First-principles data

## bare Mo(110) vs. a-SiO2 (4.1 OH/nm²), initial uptake of bis(acetylacetonato)dicarbonylruthenium with no inhibitor, partial pressure of the precursor: 10 Pa
transition-state theory on optB88-vdW//r2SCAN+rVV10 (no better than guessing on published processes) results
remark: r2SCAN+rVV10 missed its lab check on sticking probabilities; first steps on ideal surfaces, not a film's selectivity; one patch of a glass that a learned potential made; the limits are for a further step that takes 1 s or no time; the slab has a lower form; this approach missed its lab check on selectivity; uptake on Mo(110) may be too high; uptake on SiO2 is rough
lower bound on log10 of the ratio of uptake rates, Mo(110) to SiO2, at 150 °C: 0.0
upper bound on log10 of the uptake-rate ratio, Mo(110) to SiO2, at 150 °C: 7.6